First-principles data

SevenNet-l3i5 (machine-learned potential) predicts that a neutral In vacancy in delafossite AgInO2 [R-3m] (28-atom cell, from the pure elements) has a defect formation energy of 6.2 eV.
LDA gives the (110) surface of Ta2O5 [Cmmm] (7.3 Å film) a valence band maximum below the vacuum level of 6.9 eV.
PBE gives a neutral Rb vacancy (next to 1 As, 3 P and 7 Rb) in Rb6PAs [P-6m2] (24-atom cell) an avg. 1NN radial relaxation around the defect (+ outward, − inward) of -0.167 Å and a max. displacement of host atoms of 0.616 Å.
r2SCAN gives an isolated sheet of In5GaTe6 a lattice parameter a of 4.293 Å, a b lattice parameter of 11.36 Å, an average nearest-neighbor distance of 2.764 Å, a thickness between the outermost atoms of 5.633 Å and a mean interatomic distance between gallium and its 4 nearest neighbouring atoms of 2.687 Å.
PBEsol predicts that cubic Rb2GeF6 [Fm-3m] has a calculated Eg of 5.9 eV.
PBE gives the (110) surface of SnS2 [Pa-3] (9.0 Å film) a surface energy per unit area of -0.1 J/m^2.
PBE predicts that a (110)-oriented slab of ScSe (~12 Å thick, outermost Se replaced by P) has an average nearest-neighbor distance of 2.635 Å, a thickness between the outermost atoms of 9.848 Å and a minimum distance d_min from a substitution site to any atom in the rest of the slab of 2.565 Å.
SevenNet-l3i5+D3(BJ) (machine-learned potential) predicts that a HfO2(100) slab [Pca21] (5.3 Å thin film) has a surface energy per unit area of 1.4 J/m^2.
LDA gives the (110) surface of cubic K3Sb [Fm-3m] (14.5 Å film) an electron affinity χ of 2.6 eV. Measurements on K3Sb (cubic, Fm-3m) find an electron affinity of 0.9 eV (p-type).
PET-MAD-S 1.6 (machine-learned potential) gives HfTaSi4 [P21/m] a compression modulus of 147 GPa.
SevenNet-l3i5 (machine-learned potential) predicts that Zr3Cu3AuPb2 [P-62m] has a single-crystal elastic constant C44 of 25.96 GPa and a highest zone-center phonon frequency of the computed cell of 212.0 cm⁻¹.
AM05 predicts that YSc2N3 [P-3m1] (remark: doubtful: it includes the strain energy of another functional's geometry) has an E_form of -2.1 eV per atom.
PBEsol+U predicts that Ti4N4SO [Cm] (remark: doubtful: it includes the strain energy of another functional's geometry) has an enthalpy of mixing ΔH_mix from the Cmc21 end members Ti2N2O and Ti2N2S of 0.398 meV/atom.
PET-OMat-S (machine-learned potential) predicts that a neutral vacant N site in WC-type NbN [P-6m2] (36-atom host supercell, Nb-rich regime) has a defect formation energy of 1.3 eV.
PBEsol predicts that a S-for-P substitution in TaNbMoP3 [R3] (site fraction 1/12) has a lattice parameter a of 5.649 Å, a unit cell dimension c of 9.783 Å, an average bond length at the dopant site (6 nearest neighbors) of 2.486 Å and a ΔV_atom/V_atom of -0.149 %.
HSE06@PBE gives an AgTlTe(010) slab [Pnma] (9.7 Å thin film) a valence band maximum below the vacuum level of 4.9 eV.
PET-OMAD-S (machine-learned potential) predicts that the (100) surface of WGe2 [I4/mmm] (6.6 Å film) has a surface energy per unit area of 2.2 J/m^2.
r2SCAN predicts that Y substituting for Zr (8-fold site) in Zr3GeO8 [I-42m] (1 in 6) has a total magnetic moment per cell of 1 Bohr magnetons and a maximum atom-resolved spin moment of 0.105 Bohr magnetons.
PBE predicts that a Co-for-Ni substitution (site 2 of 2) in Fe3Ni2 [P4/mmm] (25% Co-doped) has a near-Fermi-level density of states (DOS, window half-width ≈ 0.4 eV) of 0.937 states/eV per atom, a spin polarisation near the Fermi level of -40.08 %, a total magnetic moment per cell of 18.87 Bohr magnetons and a maximum atom-resolved spin moment of 2.647 Bohr magnetons.
rev-vdW-DF2 gives a C40 MoSi2(0001) slab (8.8 Å thin film) an E_vac − EF of 4.5 eV. Experiment gives MoSi2 (I4/mmm) a work function of 4.73 eV.
PBEsol gives a Ga2NP(11-20) slab [P3m1] (7.0 Å thin film) a valence band maximum below the vacuum level of 5.3 eV.
PBE predicts that a Ni3In2Bi2(001) slab [C2/m] (5.2 Å thin film) has a near-Fermi-level density of states (DOS, window half-width ≈ 0.2 eV) of 0.602 states/eV per atom.
PBEsol predicts that a C-for-N substitution (next to 4 Sc and 2 Y) in Y2Sc3N5 [Immm] (10% C-doped) has a calculated highest occupied to lowest unoccupied eigenvalue gap of 0.000 eV.
PBEsol predicts that the (010) surface of FeNiB2 [Pmc21] (3.9 Å film) has an E_vac − EF of 5.3 eV.
PBE+D3(BJ) predicts that Sn2GeS3Se3 [P31m] has an electron effective mass of 0.32 m₀.
r2SCAN predicts that 1T-TiSe2 [P-3m1] (remark: doubtful: it includes the strain energy of another functional's geometry) has an E_form of -1.3 eV per atom.
PBE+D3(BJ) gives a neutral vacant Ge site in CdZnSnGeO6 [R3] (pure-element reservoirs, 40-atom supercell) (remark: doubtful: it includes the strain energy of another functional's geometry) a defect formation energy of 9.6 eV.
PBEsol gives neutral antisite Ge on the Ni sublattice in RuNiGe4 [R-3m] (24-atom simulation cell) an avg. 1NN radial relaxation around the defect (+ outward, − inward) of 0.157 Å and a max. displacement of host atoms of 0.159 Å.
PBEsol gives a neutral vacant As site in InAs (32-atom simulation cell) an avg. 1NN radial relaxation around the defect (+ outward, − inward) of -0.304 Å and a max. displacement of host atoms of 0.304 Å.
LDA predicts that an isolated sheet of La2C2IBr has a near-Fermi-level density of states (DOS, window half-width ≈ 0.4 eV) of 0.245 states/eV per atom.
PBEsol gives neutral antisite Mg on the Al sublattice (4-fold site) in MgAl2O4 [Imma] (28-atom simulation cell) (remark: doubtful) a total magnetic moment per cell of 0.499 Bohr magnetons and a maximum atom-resolved spin moment of 0.152 Bohr magnetons.
PBEsol predicts that a SC16 AlAs(001) slab (3.5 Å thin film) has a surface energy per unit area of 0.5 J/m^2.